HSE06-D3(BJ)//r2SCAN+rVV10 gives the etch step (*Si)(*SiH)2SiH + HF(g) + H2O(g) → (*Si)(*SiH)SiHF + *SiH2 + H2O(g) (HF breaking the Si-Si chain bond, with H2O as the proton's relay) on Si(110) with a monolayer of H (one on each outermost Si atom) (cell area 1.25 nm²) (remark: its k-points omit Γ, so the gap may be too wide) a theoretical gap of the thin slab with its surface states (before the step) of 2.51 eV, a highest occupied level of the slab (before the step, relative to vacuum) of -5.54 eV, a lowest unoccupied level of the slab (before the step, relative to vacuum) of -3.03 eV, a theoretical gap of the thin slab with its surface states (at the transition state) of 2.27 eV, a theoretical gap of the thin slab with its surface states (after the step, with any gaseous product gone) of 2.49 eV and a highest occupied level of the slab (after the step, with any gaseous product gone, relative to vacuum) of -5.67 eV.